With r2SCAN+rVV10, we obtain for the etch step (*O)SiF3 + CHF3(g) → *OCHF2 + SiF4(g) (CHF3 breaking the last Si-O back bond; once the site has reacted with 2 HF) on α-cristobalite SiO2(101) with 4.9 F per nm² (1.63 nm² cell) a highest occupied level of the slab (before the step, relative to vacuum) of -9.17 eV, a lowest unoccupied level of the slab (before the step, relative to vacuum) of -2.26 eV and a change in the cell's outward dipole (at the transition state, from the surface before the step) of -0.01 e Å.